Fr$_2$NbSeI$_3$Cl$_2$ (Cm); PBEsol; m$_e$*: 1.00 m₀
ordered In$_{0.2}$Ga$_{0.8}$As (I$\bar{4}$); PBEsol (remark: doubtful: the gap is so narrow that the bands may be inverted); m$_e$*: 0.01 m₀